| crystal | space group | theory | result |
|---|---|---|---|
| Y₂B | R3̄m | DFT-LDA | DOS within ~0.2 eV of EF 1.745 states/eV per atom; avg. Fermi velocity vF 1.875 10⁵ m/s; intraband plasma frequency ωp (isotropic average) 3.193 eV; in-plane Drude plasma frequency 3.465 eV; c-axis Drude plasma frequency 2.565 eV; directionally averaged resistivity–mean free path product 10.92 10⁻¹⁶ Ω m² |
| hcp Sc | P63/mmc | DFT (PBE) | DOS within ~0.2 eV of EF 2.004 states/eV per atom; avg. Fermi velocity vF 2.340 10⁵ m/s |